We ran HSE06 ΔSCF on r²SCAN geometries on the hafnium-vacancy pair (Hf_In–v_Zn) in monoclinic IGZO (InGaZnO4) (P2/m, monoclinic) (Ga and Zn ordered in rows, charge -1, on the In site with 6 O at 2.17 to 2.23 Å, atom: O with 1 Hf at 1.99 Å and 2 In at 2.10 to 2.11 Å, 2.0 Å from the defect) (remark: such values missed their lab check) and found that its ΔEB(O 1s) relative to the same site in the perfect lattice is -0.90 eV and its O 1s BE shift referenced to the mean over O sites in the pristine host is -1.13 eV.